Computed values

1. orthorhombic NbW2Mo2 (Fmmm), +2% uniaxial deformation along [100]: SCAN density of states N(E) averaged over approximately EF ± 0.2 eV 0.454 states/eV per atom
2. SbNbCl4I4 (Imm2): rev-vdW-DF2 average volume per atom 33.0 Å³ per atom
3. Ti5C2N3 (R-3m), on the lattice of Zr5C2N3: SCAN density of states N(E) averaged over approximately EF ± 0.2 eV 0.447 states/eV per atom
4. TiTe (Fm-3m): WC (remark: not the ground state) net magnetic moment μ 0.59 μB/atom
5. rhombohedral TaNbV3Mn (R3m), ε_biax = +2% in the (0001) plane, all other strains zero: PBE density of states N(E) averaged over approximately EF ± 0.2 eV 0.516 states/eV per atom, energy relative to the unstrained structure 15.20 meV per atom, avg. in-plane stress (+ = tension) 8.245 GPa
6. Ge2SnN4 (Cc): PBEsol (remark: without LO-TO splitting) highest optical phonon frequency at Γ 833 cm⁻¹
7. tetragonal GaBP2 (P-4m2), ε_biax = -3% in the (001) plane, all other strains zero: PBE energy relative to the unstrained structure 25.38 meV per atom, avg. in-plane stress (+ = tension) -8.693 GPa
8. monoclinic Pb3SSe2 (C2/m), +1.2% (001) biaxial strain: r²SCAN+rVV10 energy relative to the unstrained structure 1.939 meV per atom, avg. in-plane stress (+ = tension) 0.906 GPa
9. monoclinic WRu3O8 (P2/m): PET-MAD-S 1.6 (machine-learned potential) lowest optical phonon frequency at Γ (imaginary shown as negative) -36.87 cm⁻¹
10. monoclinic Ga6Se7 (P2_1/m): PBEsol average volume per atom 21.2 Å³ per atom
11. rhombohedral IrV3O6 (R3m): PBE (remark: doubtful) density of states N(E) averaged over approximately EF ± 0.2 eV 0.556 states/eV per atom
12. Zn5S2Te3 (R3m): PBEsol electron effective mass m* 0.10 m_0
13. orthorhombic hafnium(IV) silicate (HfSiO4) (Cmmm): PBE calculated band-gap energy 1.68 eV [measured: HfSiO4 (amorphous): band gap 6.0 eV]
14. tetragonal LuPb2AsSe6 (P4/mmm): PBEsol heat of formation -0.29 eV atom⁻¹
15. WMo3S6Se2 (Cm), at 6 GPa: PBE+D3(BJ) (remark: doubtful) electron effective mass m* 0.48 m_0
16. trigonal ordered ZnS0.5Se0.5 (P3m1), ε_biax = +2% in the (0001) plane, all other strains zero: PBEsol calculated band-gap energy 1.30 eV
17. rhombohedral BiSbSTe2 (R3m): SevenNet-0+D3(BJ) (machine-learned potential) c44 11.63 GPa, Hill-averaged Poisson ratio 0.387
18. tetragonal Hf2SnTiO8 (I-42m): r²SCAN ρ 8.314 g/cm3, mean NN distance 1.971 Å, cell parameter a 4.999 Å, length of lattice vector c 10.41 Å, mean bond length between the Sn site and its 8 nearest neighbours 2.190 Å
19. WO3 (Pm-3m), +1% biaxial strain in the (001) plane: PET-OMat-S (machine-learned potential) energy relative to the unstrained structure 5.371 meV per atom, avg. in-plane stress (+ = tension) 5.858 GPa
20. cubic perovskite sodium metatantalate, at a pressure of 8 GPa: LDA+SOC electron effective mass m* 0.37 m_0
21. trigonal ordered W0.75Mo0.25Se1.75Te0.25 (P3m1): LDA electron effective mass m* 0.55 m_0
22. monoclinic potassium hexabromostannate(IV) (K2SnBr6) (P2_1/c), -0.5% (001) biaxial strain: r²SCAN (remark: doubtful) hole effective mass mh* harmonically averaged over directions 3.738 m_0
23. rhombohedral Ti4C3N (R-3m), -2.25% (0001) biaxial strain: PBE density of states N(E) averaged over approximately EF ± 0.2 eV 0.229 states/eV per atom, energy relative to the unstrained structure 19.52 meV per atom, avg. in-plane stress (+ = tension) -14.05 GPa
24. Sn2SSeTe2 (P3m1): r²SCAN+rVV10 heat of formation -0.13 eV atom⁻¹